Simulation summary

When an O atom (bonded to H and C) of intact adsorbed acetic acid on bare β-Si3N4(0001) (coverage 0.67 per nm²) is calculated with r2SCAN ΔSCF on r2SCAN+rVV10 geometries (remark: its lab check passed, but had no case like this; the surface is metastable, as it has a lower form; at best metastable, as a reacted form is lower), the core-level O 1s binding energy (from the vacuum level of the adsorbate-free surface, calibrated to one measured line) is 538.02 eV. We ran r2SCAN ΔSCF on r2SCAN+rVV10 geometries on a surface O atom (bonded to 2 Ti and 4 Sr; 2.0 Å below the surface's top heavy atom; one of 16 alike) of bare tetragonal SrTiO3(001), SrO-ended (remark: its lab check passed, but had no case like this; the real surface's full reconstruction is left out) and found that its core-level O 1s binding energy (from the vacuum level, calibrated to one measured line) is 532.16 eV, its core-level O 1s binding-energy shift (relative to the substrate's own line) is 0.71 eV, its initial-state part of the O 1s shift (relative to the substrate's own line) is 0.50 eV and its final-state (screening) part of the O 1s shift (relative to the substrate's own line) is 0.21 eV. We ran PBEsol ΔSCF on r2SCAN+rVV10 geometries on a surface O atom (bonded to Ir, and to W of the adsorbate; 0.8 Å above the adsorbate-free surface's top heavy atom) beside intact adsorbed WF6 on Ir(111), with a quarter layer of O in fcc hollows (2×2) (coverage 0.98 per nm²) (remark: its lab check passed, but had no case like this; partly dissociated, with a bond stretched by over 18%; a bond of the surface opens) and found that its core-level O 1s binding energy (from the Fermi level, calibrated to one measured line) is 530.38 eV. We ran PBEsol ΔSCF on r2SCAN+rVV10 geometries on a surface O atom (bonded to 2 Ti, and to Hf of the adsorbate; level with the adsorbate-free surface's top heavy atom; one of 2 alike) beside the adsorbed product of the step HfCl3* → HfCl2* + Cl* (earlier: HfCl4 dissociates at its bond to Cl) on bare TiO2 anatase (101) surface (surface concentration Γ = 0.86 nm⁻²) (remark: its lab check passed, but had no case like this; the product may have lower forms) and found that its core-level O 1s binding energy (from the vacuum level of the adsorbate-free surface, calibrated to one measured line) is 536.14 eV and its core-level O 1s binding-energy shift (relative to the substrate's own line) is 0.47 eV. When an O atom (bonded to H and C, and to Mg of the surface; donating an H bond to O) of intact adsorbed EtOH on clean (100)-oriented MgO surface (surface concentration Γ = 0.71 nm⁻²) is calculated with r2SCAN ΔSCF on r2SCAN+rVV10 geometries, the core-level O 1s binding energy (from the vacuum level of the adsorbate-free surface, calibrated to one measured line) is 537.32 eV, the core-level O 1s binding-energy shift (relative to the substrate's own line) is 3.45 eV, the initial-state part of the O 1s shift (relative to the substrate's own line) is 2.53 eV and the final-state (screening) part of the O 1s shift (relative to the substrate's own line) is 0.92 eV. We ran HSE06 ΔSCF on r2SCAN+rVV10 geometries on an O atom (in C6H20HfN3O3Sn; bonded to H and Sn; accepting an H bond from O) of the adsorbed product of the step Sn-O-H* + Hf(NMe2)4 → Sn-O-Hf(NMe2)3* + HNMe2 (earlier: SnCl4 binds at O-H and loses Cl as HCl, then H2O replaces the grafted group's Cl with OH, releasing HCl (three times)) on (101) surface of α-cristobalite SiO2 with a single-silanol density of 4.9 nm⁻² (surface concentration Γ = 0.61 nm⁻²) (remark: its lab check passed, but had no case like this; the product may have lower forms) and found that its core-level O 1s binding energy (from the vacuum level of the adsorbate-free surface, calibrated to one measured line) is 537.69 eV and its core-level O 1s binding-energy shift (relative to the substrate's own line) is -0.26 eV. When an O atom (bonded to Ru; one of 2 alike) of intact adsorbed RuO4 on H-capped Si(111) with H bonded 1:1 to the top-layer Si atoms (surface concentration Γ = 0.87 nm⁻²) is calculated with PBEsol ΔSCF on r2SCAN+rVV10 geometries (remark: its lab check passed, but had no case like this; at best metastable, as a reacted form is lower; a bond of the surface opens; less sure, as electrons probably drifted into a level that the hole pulls down), the core-level O 1s binding energy (from the vacuum level of the adsorbate-free surface, calibrated to one measured line) is 534.91 eV. When a surface O atom (bonded to Mo of the adsorbate; accepting an H bond from O; 1.4 Å above the adsorbate-free surface's top heavy atom) beside the adsorbed product of the step O-H* + MoF6 → O-MoF5* + HF on hydroxylated m-HfO2(-111) with terminal and bridging OH coverages of 2.3 and 2.3 nm⁻² (surface concentration Γ = 0.76 nm⁻²) is calculated with r2SCAN ΔSCF on r2SCAN+rVV10 geometries (remark: its lab check passed, but had no case like this; the product may have lower forms; less sure, as electrons probably drifted into a level that the hole pulls down), the core-level O 1s binding energy (from the vacuum level of the adsorbate-free surface, calibrated to one measured line) is 536.87 eV, the core-level O 1s binding-energy shift (relative to the substrate's own line) is 1.66 eV and the final-state (screening) part of the O 1s shift (relative to the substrate's own line) is -0.14 eV. When a surface O atom (bonded to Al, and to Si of the adsorbate; level with the adsorbate-free surface's top heavy atom) beside the adsorbed product of the step O-H* + SiMe3(NMe2) → O-SiMe3* + HNMe2 on AlN(10-10) with one OH on each surface Al atom and one H on each surface N atom (surface concentration Γ = 1.08 nm⁻²) is calculated with HSE06 ΔSCF on r2SCAN+rVV10 geometries (remark: its lab check passed, but had no case like this; the surface is metastable, as it has a lower form; the product may have lower forms), the core-level O 1s binding energy (from the vacuum level of the adsorbate-free surface, calibrated to one measured line) is 535.61 eV. When an O atom (bonded to H and C, and to Ru of the surface; donating an H bond to O) of intact adsorbed tBuOH on Ru(0001), with a quarter layer of O in hcp hollows (2×2) (coverage 0.99 per nm²) is calculated with RPBE ΔSCF on r2SCAN+rVV10 geometries (remark: its lab check passed, but had no case like this), the core-level O 1s binding energy (from the Fermi level, calibrated to one measured line) is 532.55 eV. We ran r2SCAN ΔSCF on r2SCAN+rVV10 geometries on a surface O atom (bonded to 3 In; level with the surface's top heavy atom; one of 3 alike) of clean bixbyite In2O3(111) surface and found that its core-level O 1s binding energy (from the vacuum level, calibrated to one measured line) is 534.11 eV, its core-level O 1s binding-energy shift (relative to the substrate's own line) is -0.83 eV, its initial-state part of the O 1s shift (relative to the substrate's own line) is -0.90 eV and its final-state (screening) part of the O 1s shift (relative to the substrate's own line) is 0.07 eV. We ran PBEsol ΔSCF on r2SCAN+rVV10 geometries on a surface O atom (bonded to H and 2 Al, and to In of the adsorbate; donating 2 H bonds to O; 0.1 Å above the adsorbate-free surface's top heavy atom) beside intact adsorbed InEt3 on hydroxyl-terminated α-Al2O3(0001) at a bridging OH coverage of 15.3 nm⁻² (surface concentration Γ = 0.73 nm⁻²) (remark: its lab check passed, but had no case like this) and found that its core-level O 1s binding energy (from the vacuum level of the adsorbate-free surface, calibrated to one measured line) is 535.78 eV and its core-level O 1s binding-energy shift (relative to the substrate's own line) is 1.44 eV. We ran r2SCAN ΔSCF on r2SCAN+rVV10 geometries on a surface O atom (bonded to H and Ga, and to Zr of the adsorbate; 0.9 Å below the adsorbate-free surface's top heavy atom) beside intact adsorbed Zr(NMe2)4 on a-InGaZnO4 with OH coverage of 6.9 nm⁻² (surface concentration Γ = 0.86 nm⁻²) (remark: its lab check passed, but had no case like this; one small patch, and a learned potential made the glass; the surface is metastable, as it has a lower form; at best metastable, as a reacted form is lower) and found that its core-level O 1s binding energy (from the vacuum level of the adsorbate-free surface, calibrated to one measured line) is 536.19 eV, its core-level O 1s binding-energy shift (relative to the substrate's own line) is 1.64 eV, its initial-state part of the O 1s shift (relative to the substrate's own line) is 0.56 eV and its final-state (screening) part of the O 1s shift (relative to the substrate's own line) is 1.08 eV. We ran PBEsol ΔSCF on r2SCAN+rVV10 geometries on an O atom (bonded to H and Si) of gaseous tris(tert-butoxy)(hydroxy)silane (Si(OH)(OtBu)3) (isolated molecule) and found that its core-level O 1s binding energy (from the vacuum level, calibrated to one measured line) is 538.11 eV and its core-level O 1s binding-energy shift (relative to O bonded to 2 H in gaseous H2O) is -1.79 eV. We ran LAK ΔSCF on r2SCAN geometries on an O atom (bonded to 1 Mo at 2.02 Å and 2 Hf at 2.04 to 2.05 Å; 1.9 Å into the monoclinic HfO2(010) from the electrode's outer plane) in a stack of monoclinic HfO2(010) between Mo(110) electrodes with 5.6 more O per nm² (remark: atoms' shifts narrowly missed their lab check; one small model of the interface; the oxide's binding energies are probably too high) and found that its core-level O 1s binding energy (from the Fermi level, calibrated to one measured line) is 530.35 eV. We ran r2SCAN ΔSCF on r2SCAN+rVV10 geometries on hydroxylated β-Ga2O3(010), with 5.8 terminal OH and 5.8 bridging OH per nm² (remark: its lab check passed, but had no case like this) and found that its core-level O 1s binding energy (interior line, about 6 Å deep, from the vacuum level, calibrated to one measured line) is 535.74 eV. When a surface O atom (bonded to H, and to Cl of the adsorbate; donating an H bond to O; 1.2 Å above the adsorbate-free surface's top heavy atom) beside reacted Cl2 (split into Cl (on Zr) and ClHO (with OH from the slab, on Zr)) on hydroxyl-covered monoclinic ZrO2(-111) with a bridging OH density of 4.5 × 10¹⁴ cm⁻² (surface concentration Γ = 0.75 nm⁻²) is calculated with r2SCAN ΔSCF on r2SCAN+rVV10 geometries (remark: its lab check passed, but had no case like this; other products may be lower; less sure, as electrons probably drifted into a level that the hole pulls down), the core-level O 1s binding energy (from the vacuum level of the adsorbate-free surface, calibrated to one measured line) is 537.20 eV, the core-level O 1s binding-energy shift (relative to the substrate's own line) is 2.54 eV and the final-state (screening) part of the O 1s shift (relative to the substrate's own line) is 0.55 eV. When an O atom (bonded to 2 Ti at 1.76 to 2.13 Å and 1 Hf at 2.09 Å; 3.1 Å from the defect's centre; 2.0 Å into the monoclinic HfO2(010) from the electrode's outer plane) at Si on Hf's site (3.4 Å into the monoclinic HfO2(010) from the electrode's outer plane) in a stack of m-HfO2(010) with TiN(001) top and bottom electrodes and 7.5 additional O atoms per nm² is calculated with PBEsol ΔSCF on r2SCAN geometries (remark: atoms' shifts narrowly missed their lab check; one small model of the interface; the oxide's binding energies are probably too high), the core-level O 1s binding energy (from the Fermi level, calibrated to one measured line) is 529.98 eV. We ran r2SCAN ΔSCF on r2SCAN+rVV10 geometries on an O atom (bonded to C; O-C 1.16 Å; one of 2 alike) of intact adsorbed Ni(CO)4 on bare NiAl(110) (coverage 1.08 per nm²) (remark: its lab check passed, but had no case like this; partly dissociated, with a bond stretched by over 18%; at best metastable, as a reacted form is lower) and found that its core-level O 1s binding energy (from the Fermi level, calibrated to one measured line) is 531.70 eV. When an O atom (in C5H9O2; bonded to C, and to Si of the surface; accepting an H bond from O) of reacted acetylacetone (enol) (turned into C5H9O2 (with H from the slab, on Si)) on Si0.5Ge0.5(100)-(2×1), with one H on each dimer atom (coverage 0.82 per nm²) is calculated with HSE06 ΔSCF on r2SCAN+rVV10 geometries (remark: one random arrangement of the alloy; other products may be lower), the core-level O 1s binding energy (from the vacuum level of the adsorbate-free surface, calibrated to one measured line) is 536.27 eV. When an O atom (bonded to Ru; one of 4 alike) of gaseous ruthenium tetroxide (RuO4) (free molecule) is calculated with RPBE ΔSCF on r2SCAN+rVV10 geometries (remark: its lab check passed, but lacked some of these elements), the core-level O 1s binding energy (from the vacuum level, calibrated to one measured line) is 539.15 eV and the core-level O 1s binding-energy shift (relative to O bonded to 2 H in gaseous H2O) is -0.75 eV. We ran r2SCAN ΔSCF on r2SCAN+rVV10 geometries on an O atom (bonded to C, and to Si of the surface; accepting an H bond from O) of intact adsorbed hexafluoroacetylacetone (enol) on CoSi2(111) (bare, Si-Co-Si termination) (surface concentration Γ = 0.91 nm⁻²) (remark: its lab check passed, but had no case like this) and found that its core-level O 1s binding energy (from the Fermi level, calibrated to one measured line) is 531.43 eV. We ran PBEsol ΔSCF on r2SCAN+rVV10 geometries on an O atom (in C5O5W; bonded to C, and to 2 W of the surface) of reacted W(CO)6 (split into C5O5W (on W) and CO (on W)) on pristine W(110) (surface concentration Γ = 0.88 nm⁻²) (remark: its lab check passed, but had no case like this; other products may be lower) and found that its core-level O 1s binding energy (from the Fermi level, calibrated to one measured line) is 531.57 eV. We ran RPBE ΔSCF on r2SCAN+rVV10 geometries on an O atom (bonded to Ru) of intact adsorbed RuO4 on pristine Rh(111) (surface concentration Γ = 1.01 nm⁻²) (remark: its lab check passed, but had no case like this; partly dissociated, with a bond stretched by over 18%; at best metastable, as a reacted form is lower) and found that its core-level O 1s binding energy (from the Fermi level, calibrated to one measured line) is 529.56 eV.